Task: estimate the DFT-HSE06 result for La2ZrO5 (space group Pnma).
Answer: net magnetization 0.00 Bohr magnetons per atom

Q: What does r²SCAN+rVV10 give for elpasolite K2NaScF6?
A: The net magnetization is 0.00 Bohr magnetons per atom.

Q: What does r²SCAN+U give for Ca2Cu(AsO4)2 (space group C2/m)?
A: The net magnetization is 0.00 Bohr magnetons per atom.

Task: estimate the DFT-r2SCAN result for Zr3InN (space group Cmcm).
Answer: net magnetization 0.00 Bohr magnetons per atom

Q: What does r²SCAN+U give for KBaGdMo3O12 (space group C2) (remark: the magnetic order is undecided)?
A: The net magnetization is 0.00 Bohr magnetons per atom.

Q: What does DFT-HSE06 give for CdZn2O3 (space group Cc)?
A: The net magnetization is 0.00 Bohr magnetons per atom.

Q: What does r²SCAN+rVV10 give for BaSrLaBiO6 (space group P-1)?
A: The net magnetization is 0.00 Bohr magnetons per atom.

Task: estimate the DFT-r2SCAN result for TaBe (space group Cmcm).
Answer: net magnetization 0.00 Bohr magnetons per atom

Task: estimate the r²SCAN+rVV10 result for Hf4ZrC5 (space group I4/m).
Answer: net magnetization 0.00 Bohr magnetons per atom

Task: estimate the DFT-PBEsol result for AcMgPb (space group I4/mmm).
Answer: net magnetization 0.00 Bohr magnetons per atom

Q: What does DFT-r2SCAN give for SrHgCl4 (space group I41/a)?
A: The net magnetization is 0.00 Bohr magnetons per atom.

Q: What does DFT-r2SCAN give for calcium-ferrite-type CaGa2O4?
A: The net magnetization is 0.00 Bohr magnetons per atom.

Task: estimate the DFT-r2SCAN result for Ti3Co20B6 (space group Fm-3m).
Answer: net magnetization 0.81 Bohr magnetons per atom
Experimentally, Ti3Co20B6 (phase not stated) has a saturation moment per atom of 0.469 μB (4.2 K, at 1.8 T).

Task: estimate the DFT-r2SCAN result for Hf2In4C5 (space group R-3m).
Answer: net magnetization 0.00 Bohr magnetons per atom

Task: estimate the DFT-r2SCAN result for ThAsTe (space group P4/nmm).
Answer: net magnetization 0.00 Bohr magnetons per atom

Q: What does DFT-r2SCAN give for BaAlBO4 (space group Cm)?
A: The net magnetization is 0.00 Bohr magnetons per atom.

Task: estimate the DFT-r2SCAN result for Ca3Mg2Zn9 (space group Immm).
Answer: net magnetization 0.00 Bohr magnetons per atom

Task: estimate the DFT-r2SCAN result for Ba3LaO4 (space group C2/m).
Answer: net magnetization 0.00 Bohr magnetons per atom

Task: estimate the r²SCAN+rVV10 result for Ca(N3)2 (calcium azide) (space group Fddd).
Answer: net magnetization 0.00 Bohr magnetons per atom

Q: What does r²SCAN+rVV10 give for Ag2HgGeSeS3 (space group Cm)?
A: The net magnetization is 0.00 Bohr magnetons per atom.

Task: estimate the DFT-r2SCAN result for Gd2Si2O7 (gadolinium pyrosilicate) (space group P21/c) (remark: the magnetic order is undecided).
Answer: net magnetization 0.00 Bohr magnetons per atom

Q: What does DFT-r2SCAN give for BaPt4As6 (space group C2/c)?
A: The net magnetization is 0.00 Bohr magnetons per atom.

Q: What does r²SCAN+U give for Li4Cr5Ti3O16 (space group P2) (remark: the magnetic order is undecided)?
A: The net magnetization is 0.00 Bohr magnetons per atom.

Task: estimate the DFT-r2SCAN result for Ge4Te3S (space group P2/c).
Answer: net magnetization 0.00 Bohr magnetons per atom

Q: What does DFT-r2SCAN give for Nb4CrSi3 (space group I4/mcm)?
A: The net magnetization is 0.00 Bohr magnetons per atom.

Task: estimate the r²SCAN+rVV10 result for Hf2Se (space group Pnnm).
Answer: net magnetization 0.00 Bohr magnetons per atom

Task: estimate the r²SCAN+rVV10 result for Lu4Al2O9 (LuAM) (space group P21/c).
Answer: net magnetization 0.00 Bohr magnetons per atom

Q: What does r²SCAN+rVV10 give for Pt2Mo-type MoNi2 (space group Immm)?
A: The net magnetization is 0.00 Bohr magnetons per atom.

Task: estimate the DFT-r2SCAN result for KYSiS4 (space group P21).
Answer: net magnetization 0.00 Bohr magnetons per atom

Q: What does DFT-r2SCAN give for MgRu2O6 (space group P42/mnm)?
A: The net magnetization is 0.00 Bohr magnetons per atom.

Q: What does r²SCANh give for Ca3CdO4 (space group Cmmm)?
A: The net magnetization is 0.00 Bohr magnetons per atom.

Task: estimate the DFT-HSE06 result for Sr2YTaO6 (space group P21/c).
Answer: net magnetization 0.00 Bohr magnetons per atom